We ran r²SCAN+rVV10 with HSE06 band edges on the Bi₂Se₃(0001) [R-3m]/KDyS₂(10-11) [R-3m] heterointerface, lattice match 2 (remark: 4f levels left out) and found that its valence offset (film less substrate) is -0.119 eV and its conduction offset (film less substrate) is -3.06 eV.
When the AlF₃(10-14) [R-3c]/InGaAs₂(112) [P-4m2] [zincblende (110)] heterointerface is calculated with r²SCAN+rVV10 with HSE06 band edges, the valence offset (film less substrate) is -7.33 eV and the conduction offset (film less substrate) is 2.86 eV.
When the LiC(011) [Immm]/Ba₃SiO₅(001) [I4/mcm] heterointerface is calculated with r²SCAN+rVV10 with HSE06 band edges, the valence offset (film less substrate) is -2.48 eV and the conduction offset (film less substrate) is -2.78 eV.
When the KErTe₂(10-14) [R-3m]/CuGaSe₂(110) [I-42d] heterointerface is calculated with r²SCAN+rVV10 with HSE06 band edges (remark: 4f levels left out), the valence offset (film less substrate) is 0.628 eV and the conduction offset (film less substrate) is 0.911 eV.
When the SiS₂(010) [Ibam]/BiOCl(001) [P4/nmm] heterointerface is calculated with r²SCAN+rVV10 with HSE06 band edges, the valence offset (film less substrate) is 1.01 eV and the conduction offset (film less substrate) is 1.52 eV.
We ran r²SCAN+rVV10 with HSE06 band edges on the PrOI(001) [P4/nmm]/RbNdS₂(10-11) [R-3m] heterointerface, lattice match 2 (remark: 4f levels left out) and found that its valence offset (film less substrate) is -1.33 eV and its conduction offset (film less substrate) is -0.0841 eV.
When the InGaO₃(0001) [P6₃/mmc]/Tl₂BeF₄(100) [Pnma] heterointerface is calculated with r²SCAN+rVV10 with HSE06 band edges, the valence offset (film less substrate) is -0.490 eV and the conduction offset (film less substrate) is -2.26 eV.
We ran r²SCAN+rVV10 with HSE06 band edges on the Mg₃P₂O₈(011) [P2₁/c]/MoSe₂(0001) [P6₃/mmc] heterointerface and found that its valence offset (film less substrate) is -3.65 eV and its conduction offset (film less substrate) is 2.19 eV.